DFT results

Calculations on CsNaZnS₂ (No. 15) with r2SCAN+rVV10 shifted to the HSE06 gap yield an onset of direct absorption at 1 per μm of 3.77 eV, a computed onset above band gap of 0.11 eV, an onset of direct absorption at 10 per μm of 4.75 eV, a direct absorption at 589 nm of 0.00 per μm and an efficiency of an ideal solar cell 0.5 μm thick by direct absorption of 0.4 %.
Calculations on Ti4V2Sn3C3 (C2/c) with r2SCAN meta-GGA yield a formation energy of -0.65 eV/atom.
Calculations on Pd₅Pt₂In₂ (No. 12) with r2SCAN meta-GGA yield a unscreened plasma energy of free electrons of 5.43 eV, a least unscreened plasma energy over polarisations of 4.67 eV, a plasmonic quality −ε1/ε2 at 633 nm of 0.51, a sunlight absorbed by an opaque piece of 33 %, a daylight through a 10 nm film of 27 % and a width of hyperbolic range of 0.00 eV.
With r2SCAN meta-GGA, we obtain for Zr2Pd3Au2 (C2/m) an interband ε2 (3 eV) of 19 and an interband ε2 (5 eV) of 12.
Calculations on Li₃CuF₆ (No. 33) with r2SCAN meta-GGA yield a site moments (Cu) of 1.22 μB.
Calculations on 2H-TaS₂ (No. 194) with HSE06 hybrid DFT yield a computed least direct gap of 0.47 eV.
Calculations on Ba3PuTi2O9 (P-3m1) with r2SCAN+U yield a net magnetic moment of 0.00 μB/atom.
With r2SCAN meta-GGA, we obtain for YCo5P3 (Pnma) a mean Bader charge (Y) of 1.71 e, a mean Bader charge (Co) of 0.10 e and a mean Bader charge (P) of -0.73 e.
With r2SCAN meta-GGA, we obtain for HfCoRhPt (Pmmm) a site moments (Hf) of -0.14 μB, a site moments (Co) of 1.78 μB, a site moments (Rh) of 0.28 μB and a site moments (Pt) of 0.05 μB.
Calculations on NiTi(PO₄)₂ (No. 11) with r2SCAN+U shifted to the HSE06 gap yield a refractive index at long wavelengths of 1.86, an electronic permittivity of 3.45, a refractive index at 589 nm of 1.90, a birefringence at long wavelengths of 0.078, a birefringence at 589 nm of 0.090 and a Abbe number of 25.
With r2SCAN meta-GGA, we obtain for Zr₃NiPtAuZn₃ (No. 174) an elastic constant (C11) of 229 GPa, an elastic constant (C12) of 104 GPa, an elastic constant (C13) of 123 GPa, an elastic constant (C33) of 173 GPa and an elastic constant (C44) of 73.0 GPa.
With r2SCAN meta-GGA, we obtain for La3Au8Al3 (C2/m) a states at the Fermi level per eV per atom of its element (La 5d) of 0.86, a states at the Fermi level per eV per atom of its element (La 4f) of 0.094, a states at the Fermi level per eV per atom of its element (Au 5d) of 0.085 and a states at the Fermi level per eV per atom of its element (Al 3p) of 0.53.
Calculations on Y6ON5 (C2/m) with r2SCAN meta-GGA yield a shear modulus of 124 GPa, a Young's modulus of 300 GPa, a Poisson ratio of 0.20, a density of 5.92 g/cm³, a hydrostatic bulk modulus of 169 GPa and a universal anisotropy index of 0.00.
With r2SCAN meta-GGA, we obtain for MgInSn₂ (No. 63) an absorption of a small sphere in water (400 to 700 nm) of 6.9 μm²/μm³ and an absorption of a small sphere in water (700 to 1350 nm) of 2.6 μm²/μm³.
Calculations on AlRhO3 (P63/mmc) with r2SCAN meta-GGA yield a mean Bader charge (Al) of 2.58 e, a mean Bader charge (Rh) of 1.38 e and a mean Bader charge (O) of -1.32 e.
With HSE06 hybrid DFT, we obtain for Cs₂ReF₇ (No. 15) a computed band gap of 3.61 eV.